DFT results

Calculations on 2L α-In$_{2}$Se$_{3}$ (tetrahedral sides outward, AbBcA/BaCcB → AbBcA/CbAaC sliding) (under -2% biaxial strain, stacking listed bottom to top, anions in uppercase) with rev-vdW-DF2 (remark: the same calculation in r2SCAN+rVV10 missed its lab check; a layer's own planes slip at some shifts, so it may keep its form only by symmetry; sensitive to the choice of valence shells) yield a width of a shear domain wall (Frenkel-Kontorova model) of 3.36 nm.